Computed values

Experiment gives SnO2 (cassiterite, P42/mnm) a static permittivity of 14 (natural mineral grains). Calculations on SnO2 in P3121, no. 152 with DFT-PBE yield a static k value of 8.
With DFT-PBE, we obtain for Mg3Pb2SnSe6 in C2/m, no. 12 (remark: doubtful) a static k value of 64.
With DFT-PBE, we obtain for Sr4SeS3 in Pm-3m a static k value of 12.
Calculations on Se2S in C2, no. 5 with PBE+D3(BJ) (remark: doubtful) yield a static k value of 15.
Calculations on SnF2 in P41212, no. 92 with DFT-PBE yield a static k value of 14.
With DFT-PBEsol, we obtain for TiSi3C4 in P-43m, no. 215 a static k value of 15.
With DFT-PBE, we obtain for LiAsSe2 in Cc (remark: doubtful) a static k value of 22.
Calculations on Mg6P3BrCl2 in R32 with DFT-PBEsol (remark: doubtful) yield a static k value of 11.